bilayer of α-In2Se3-type In2S3 (fourfold side up) on α-In2Se3-type In2S3 (fourfold side down) midway between AbBcA BaCcB and AbBcA CbAaC stacking, stacking read from the bottom up, capitals denote anions, electrostatically doped in a symmetric double-gate geometry, carrier temperature 300 K, ions clamped / rev-vdW-DF2 (remark: not checked against measurements) / electronic free energy relative to AbBcA BaCcB stacking with 3×10¹³ electrons per cm²: 22.01 meV per unit cell
a bilayer of α-In2Se3 (fourfold side up) on α-In2Se3 (fourfold side down) midway between AbBcA BaCcB and AbBcA CbAaC stacking, sites lettered from the bottom, anions in capitals, doped by two symmetric gates, carriers at 300 K, atoms held fixed / rev-vdW-DF2 with spin-orbit coupling (remark: not checked against measurements) / electronic free energy relative to AbBcA BaCcB stacking with 3×10¹³ electrons per cm²: 23.59 meV per unit cell